- In3AlN4 (Cm), holes: r²SCAN + spin-orbit coupling (remark: The undoped crystal's own electrons and holes change the coefficient by 10 μV/K or more up to 10¹⁹ per cm³ at 900 K, and the second set's often at heavier doping and lower temperature too. Those values, of which some even have their sign reversed, hang on the gap, and on giving electrons and holes the same relaxation time. r2SCAN usually makes a gap too narrow. HSE06 gives these bands a gap of 1.42 eV) Seebeck coefficient at 300 K (doping 1e+18 per cm³) 518 μV/K, Seebeck coefficient at 300 K (doping 1e+19 per cm³) 323 μV/K, Seebeck coefficient at 300 K (doping 1e+20 per cm³) 154 μV/K, Seebeck coefficient at 300 K (doping 1e+21 per cm³) 91 μV/K